Simulation summary

## ordered Ga0.25Al0.75As [Cm, monoclinic], neutral missing arsenic atom (site 3 of 8), 32-atom supercell
r2SCAN+D4 results
calculated maximum gap around the Fermi energy: 0.354 eV
calculated HOMO-LUMO energy gap ΔEHL: 0.000 eV
experiment: undoped Ga0.25Al0.75As (alloy, F-43m): band gap 2.0 eV (300 K, indirect, Schottky barrier photoresponse)

## calcium metavanadate (CaV2O6) [C2/m, monoclinic]
r2SCAN+rVV10 results
calculated maximum gap around the Fermi energy: 3.147 eV
calculated HOMO-LUMO energy gap ΔEHL: 3.147 eV

## ordered Sb2Se1.5Te1.5, tin replacing antimony (site 1 of 4) in a sheet, doped with 12.5% tin
WC results
remark: doubtful: the moment doesn't fit the electron count, so bands are partly filled on this k-mesh
calculated maximum gap around the Fermi energy: 0.334 eV
calculated HOMO-LUMO energy gap ΔEHL: 0.000 eV

## Hg2MgS3 [Cmc21, orthorhombic], iodine replacing sulfur (next to 3 Hg and 1 Mg), 1-in-18 replacement
HSE06 results
calculated maximum gap around the Fermi energy: 1.566 eV
calculated HOMO-LUMO energy gap ΔEHL: 0.000 eV